Calculated properties

## trigonal CoNiCu₂(112̄0) slab (P3m1), 7.4 Å film
N12 results
remark: doubtful: it includes the strain energy of another functional's geometry
surface energy: 2.13 J m⁻²